First-principles data

formula	space group	system	functional	remark	¹³⁹La isotropic hyperfine coupling constant [MHz]	anisotropic HF constant b of ¹³⁹La (defined by A∥ = a + 2b) [MHz]
hexagonal lanthana	P-3m1, #164	Hf replacing La next to Sr replacing La, charge +1, spin 1/2, about C1 symmetry, nucleus: La with 7 O at 2.33 to 2.75 Å, 2.66 Å from the atom with the most spin	PBEsol on HSE06 geometries	a lower, rearranged state exists; the isotropic part lacks core polarization	-5.50	17.4